DFT results

Ti2VPd [P42/mmc]
functional: GGA-PBEsol
remark: without LO-TO splitting
highest Γ-point phonon frequency: 331 cm⁻¹

BaRhZn₂ [R-3m, No. 166]
functional: MACE-MPA-0 (machine-learned potential)
remark: without LO-TO splitting
highest Γ-point phonon frequency: 171 cm⁻¹

rhombohedral graphite (carbon), +2.25% [1-100]/[11-20] shear strain
functional: rVV10
remark: without LO-TO splitting
highest Γ-point phonon frequency: 1557 cm⁻¹
observed: unstrained C (diamond, Fd-3m): highest zone-centre phonon 1332 cm⁻¹ (single crystal, Raman)

AgSn₂ [R-3m, No. 166]
functional: HSE
remark: without LO-TO splitting
highest Γ-point phonon frequency: 124 cm⁻¹